{"formula": "Ca3Ga2Ge2", "sg": "Immm", "xc": "r²SCAN", "average volume per atom [Å^3/atom]": 24.0}
{"formula": "Cu2B2S3Se", "sg": "C2", "case": "As-for-S substitution (AsS) (site 2 of 2), 1 out of 12", "xc": "LDA", "remark": "doubtful: the moment doesn't fit the electron count, so bands are partly filled on this k-mesh", "total spin moment per cell [μB]": 0.891, "largest single-site spin moment (m_max) [μB]": 0.329}
{"formula": "CaLaAgTe3", "sg": "P21/m", "xc": "GGA-PBEsol", "incompressibility [GPa]": 40}
{"formula": "RbCrSe2", "sg": "R3m", "case": "neutral Se vacancy (site 2 of 2), 28-atom cell, from the pure elements", "xc": "GGA-PBEsol", "formation enthalpy [eV]": 3.07}
{"formula": "SrCa2Mg2Ga2", "sg": "R-3m", "case": "(11-20) slab, film thickness 7.3 Å", "xc": "BEEF-vdW", "DOS within ~0.2 eV of EF [states/eV per atom]": 0.943}
{"formula": "Rh2Co3", "sg": "R-3m", "case": "(10-11) slab, film thickness 11.2 Å", "xc": "r²SCAN", "surface energy γ [J m⁻²]": 2.35}
{"formula": "FeTa2S6", "sg": "C2/m", "case": "2D slab, number of layers: 2", "xc": "PBEsol+DMFT", "largest screened d-shell local moment in the paramagnetic phase [μB]": 2.114, "maximum equal-time d-shell moment [μB]": 2.397}
{"formula": "MgYAg2", "sg": "P4/mmm", "xc": "HSE12s", "theoretical bandgap energy [eV]": 0.00}
{"formula": "Fe4CoPt3", "sg": "C2/m", "case": "Ag substituting for Pt (next to 4 Co and 8 Fe), 1 in 12", "xc": "BEEF-vdW", "DOS within ~0.4 eV of EF [states/eV per atom]": 0.846, "degree of spin polarisation around EF [%]": -56.13, "total spin moment per cell [μB]": 55.88, "largest single-site spin moment (m_max) [μB]": 2.907}
{"formula": "BaSrGeO4", "sg": "P21/m", "case": "neutral O self-interstitial (O_i), cell size N_atoms = 28", "xc": "HSE06", "maximum host-atom displacement [Å]": 0.298}
{"formula": "Ta4W5", "sg": "I4/mmm", "xc": "r2SCAN+SOC", "remark": "doubtful: it includes the strain energy of another functional's geometry", "enthalpy of formation [eV atom⁻¹]": -0.07}
{"formula": "Zr5MoRh4", "sg": "P4/mmm", "case": "(110) slab, film thickness 7.0 Å", "xc": "vdW-DF2", "theoretical bandgap energy [eV]": 0.00}
{"formula": "CaPtCuGa2", "sg": "I-4m2", "case": "(100) slab, film thickness 4.1 Å", "xc": "r²SCAN", "remark": "doubtful", "DOS within ~0.2 eV of EF [states/eV per atom]": 0.492}
{"formula": "Nb6NiCu", "sg": "I4/mmm", "case": "(100) surface, 9.3 Å film", "xc": "WC", "DOS within ~0.2 eV of EF [states/eV per atom]": 1.046}
{"formula": "ScAuAg", "sg": "P4/nmm", "case": "(100) slab, film thickness 8.8 Å", "xc": "HSE06", "E_vac − EF [eV]": 3.88}
{"formula": "LaHf2Pd9", "sg": "P4/mmm", "case": "Ti-for-Hf substitution (TiHf), 1 out of 4", "xc": "HSE06", "DOS within ~0.4 eV of EF [states/eV per atom]": 0.120}
{"formula": "HfTiCu3", "sg": "P4/nmm", "xc": "r²SCAN", "cell length a [Å]": 3.189, "c lattice constant [Å]": 14.32, "density [g/cm³]": 9.514, "mean nearest-neighbour distance [Å]": 2.610, "minimum atomic pair distance r_min [Å]": 2.545}
{"formula": "Zr2NiP2", "sg": "P63/mmc", "case": "(11-20) slab, film thickness 3.7 Å", "xc": "GGA-PBEsol", "E_vac − EF [eV]": 4.11}
{"formula": "PdGeS3", "case": "In-for-Pd substitution (InPd) in a sheet, 1 out of 4", "xc": "MGGAC", "remark": "doubtful", "E_vac − EF [eV]": 5.10}
{"formula": "Ti2TeSe6", "sg": "C2/m", "case": "2D slab, number of layers: 3", "xc": "rVV10", "remark": "doubtful: the gap is so narrow that the bands may be crossed or inverted", "theoretical bandgap energy [eV]": 0.10}
{"formula": "Y6BS5", "sg": "C2/m", "xc": "SevenNet-l3i5 (machine-learned potential)", "polycrystalline shear modulus in the Voigt-Reuss-Hill approximation [GPa]": 42.16, "Young's modulus (Voigt–Reuss–Hill average) [GPa]": 109.0, "Poisson's ratio (Voigt–Reuss–Hill average)": 0.293, "polycrystalline P-wave velocity [km s⁻¹]": 5.545, "transverse sound velocity vt of the polycrystalline aggregate [km s⁻¹]": 3.000, "Debye temperature (elastic) [K]": 362.4}
{"formula": "Sn7Ge5Si4", "sg": "P1", "case": "neutral Sn antisite on the Ge site (SnGe) (next to 1 Ge and 3 Sn), 32-atom supercell, referenced to the pure elements", "xc": "PET-MAD-S 1.6+D3(BJ) (machine-learned potential)", "formation enthalpy [eV]": 0.16}
{"formula": "Li2SnPb3Cl10", "sg": "P1", "xc": "GGA-PBEsol", "electron effective mass m* [m0]": 0.66}
{"formula": "PdRuF6", "sg": "R-3", "xc": "GGA-PBEsol", "enthalpy of formation [eV atom⁻¹]": -1.47}
{"formula": "MgZrCo", "sg": "Cmcm", "case": "neutral Mg-on-Co antisite, 36-atom cell", "xc": "GGA-PBEsol", "avg. 1NN radial relaxation around the defect (+ outward, − inward) [Å]": 0.126, "maximum host-atom displacement [Å]": 0.224}
{"formula": "AgGaTe2", "sg": "R3m", "case": "Sb-for-Te substitution (SbTe) (next to 1 Ag and 3 Ga), 1 out of 14", "xc": "revTPSS", "remark": "doubtful: it includes the strain energy of another functional's geometry", "substitutional energy [eV]": 0.08}
{"formula": "Ag4Hg2Ge2PS7", "sg": "Imm2", "case": "close pair", "xc": "HSE06", "remark": "doubtful", "theoretical widest band gap in the vicinity of the Fermi level [eV]": 0.469}
{"formula": "Sb2STe2", "case": "sheet", "xc": "GGA-PBEsol", "theoretical widest band gap in the vicinity of the Fermi level [eV]": 0.649, "theoretical occupied-unoccupied gap [eV]": 0.649}
{"formula": "La3IrAu", "sg": "Cmcm", "case": "(100) surface, 8.3 Å film", "xc": "HSE06", "DOS within ~0.2 eV of EF [states/eV per atom]": 0.781}
{"formula": "InSnI3", "sg": "C2/m", "case": "(001) slab, film thickness 11.6 Å", "xc": "PET-OMAD-S+D3(BJ) (machine-learned potential)", "surface energy γ [J m⁻²]": 0.26}
{"formula": "Ga4Al4TeSe7", "sg": "P3m1", "case": "Hg-for-Ga substitution (HgGa) (site 2 of 4), 1 out of 16", "xc": "rVV10", "substitutional energy [eV]": 1.39}
{"formula": "Rb2MoCl4Br2", "sg": "I4/mmm", "xc": "HISS", "average volume per atom [Å^3/atom]": 31.0}